[BEEF-vdW] InAlSe2 in Cc, (010) surface, 4.3 Å film: electron affinity = 3.53 eV
[SevenNet-0 (machine-learned potential)] tetragonal Fe3Pt2Ni5 in P4/mmm (remark: without LO-TO splitting): top zone-centre optical mode = 317 1/cm
[HSE06 hybrid DFT] rhombohedral MgSc4AgZn2(11-20) slab in R-3m, 11.9 Å thick film: electron work function = 3.88 eV
[MN15-L] tetragonal La2Pt4Al3Si in P-4m2, substitutional Au on the Pt site (AuPt) (site 1 of 3), on 1 of 16 sublattice sites: average DOS within approximately ±0.4 eV of the Fermi level = 0.584 states/eV per atom
[r2SCAN meta-GGA] La4HfTi2O12 in R-3: hole effective mass (harmonic mean over directions) = 1.280 m₀, mixing enthalpy with respect to R-3 La4Ti3O12 and R-3 La4Hf3O12 = 9.888 meV atom⁻¹
[DFT (PBEsol)] tetragonal CsKIn2Pb2 in P4mm, neutral K vacancy defect (VK), vs. pure elements, 24 atoms/cell: formation energy = 1.27 eV
[r2SCAN+D3(BJ)] beta-TiCu4(100) slab, 8.9 Å thick film: calculated bandgap energy = 0.00 eV
[DFT (PBEsol)] tetragonal Hf4MnRh3 in P4/mmm: average DOS within approximately ±0.2 eV of the Fermi level = 0.734 states/eV per atom, elastic stiffness constant C11 = 223.9 GPa, elastic stiffness constant C12 = 146.2 GPa, elastic stiffness constant C13 = 193.9 GPa, elastic stiffness constant C33 = 198.7 GPa, elastic stiffness constant C44 = 60.57 GPa
[DFT (PBEsol)] orthorhombic La3PSe2 in Immm: elastic Debye temperature θD = 284.5 K
[r2SCAN meta-GGA] monoclinic ordered Mg0.5Hg0.5Se(010) slab in Cm, 6.4 Å thick film: valence band maximum below the vacuum level = 5.93 eV
[N12] monoclinic Ba2Cd2As3 in C2/m, substitutional Zn on the Cd site (ZnCd) (site 2 of 2), on 1 of 12 sublattice sites (remark: doubtful: it includes the strain energy of another functional's geometry): substitution energy = 0.01 eV
[r2SCAN+D3(BJ)] orthorhombic YWB4(010) slab in Pbam, 17.4 Å thick film: surface energy γ = 3.08 J m⁻²